formula & symmetry & case & theory & result \\
\hline
CrOCl & Pmmn & at 600 K & r2SCAN+U+rVV10 & median v_g of heat-carrying phonons along the direction of lowest κ 1.8 km s⁻¹; median lifetime of the phonons responsible for heat conduction along the hardest heat-flow direction 34 ps \\
RhSeF & C2/m, monoclinic & at 300 K & r2SCAN+rVV10 & median v_g of heat-carrying phonons along the direction of lowest κ 0.92 km s⁻¹; median lifetime of the phonons responsible for heat conduction along the hardest heat-flow direction 32 ps \\
ZrTeO5 & C2/c, monoclinic & at 300 K & r2SCAN & median v_g of heat-carrying phonons along the direction of lowest κ 2.8 km s⁻¹; median lifetime of the phonons responsible for heat conduction along the hardest heat-flow direction 7.9 ps \\
In3AsS3 & Cm, monoclinic & at 600 K & r2SCAN+rVV10 & median v_g of heat-carrying phonons along the direction of lowest κ 0.90 km s⁻¹; median lifetime of the phonons responsible for heat conduction along the hardest heat-flow direction 6.5 ps \\
SrTm2O4 & Pnma, orthorhombic & at 600 K & r2SCAN & median phonon group velocity (heat-carrying modes, κ_max direction) 2.0 km s⁻¹; median phonon scattering time for heat-carrying modes in the direction of best heat conduction 3.0 ps \\
RbZn(HSeO3)2Cl & P2/c & at 300 K & r2SCAN & median phonon group velocity (heat-carrying modes, κ_max direction) 1.5 km s⁻¹; median phonon scattering time for heat-carrying modes in the direction of best heat conduction 5.2 ps \\
Y4TeSe5 & C2/m & at 600 K & r2SCAN+rVV10 & median v_g of heat-carrying phonons along the direction of lowest κ 1.1 km s⁻¹; median lifetime of the phonons responsible for heat conduction along the hardest heat-flow direction 5.0 ps \\
SrMnPtO6 & P312 & at 600 K & r2SCAN & median phonon group velocity (heat-carrying modes, κ_max direction) 2.0 km s⁻¹; median phonon scattering time for heat-carrying modes in the direction of best heat conduction 4.1 ps \\
K2CaThSe4 & P2/m, monoclinic & at 600 K & r2SCAN+rVV10 & median v_g of heat-carrying phonons along the direction of lowest κ 1.1 km s⁻¹; median lifetime of the phonons responsible for heat conduction along the hardest heat-flow direction 5.4 ps \\
USb2O6 & C2/m, monoclinic & at 600 K & r2SCAN+rVV10 & median v_g of heat-carrying phonons along the direction of lowest κ 1.4 km s⁻¹; median lifetime of the phonons responsible for heat conduction along the hardest heat-flow direction 9.9 ps \\
Pr3UO6Cl3 & P63/m & at 600 K & r2SCAN & median phonon group velocity (heat-carrying modes, κ_max direction) 1.9 km s⁻¹; median phonon scattering time for heat-carrying modes in the direction of best heat conduction 1.8 ps \\
BaBiO(BO3) & C2/m, monoclinic & at 300 K & r2SCAN & median phonon group velocity (heat-carrying modes, κ_max direction) 1.9 km s⁻¹; median phonon scattering time for heat-carrying modes in the direction of best heat conduction 5.1 ps \\
CdCl2-type nickel chloride & - & at 600 K & r2SCAN+U+rVV10 & median phonon group velocity (heat-carrying modes, κ_max direction) 2.5 km s⁻¹; median phonon scattering time for heat-carrying modes in the direction of best heat conduction 2.8 ps \\
patronite VS4 & C2/c & at 600 K & r2SCAN+rVV10 & median v_g of heat-carrying phonons along the direction of lowest κ 1.3 km s⁻¹; median lifetime of the phonons responsible for heat conduction along the hardest heat-flow direction 7.5 ps \\
chromium sulfide bromide (CrSBr) & Pmmn, orthorhombic & at 600 K & r2SCAN+rVV10 & median phonon group velocity (heat-carrying modes, κ_max direction) 2.4 km s⁻¹; median phonon scattering time for heat-carrying modes in the direction of best heat conduction 5.9 ps \\
2H-AgCoO2 & P63/mmc & at 300 K & r2SCAN+U & median v_g of heat-carrying phonons along the direction of lowest κ 3.7 km s⁻¹; median lifetime of the phonons responsible for heat conduction along the hardest heat-flow direction 29 ps \\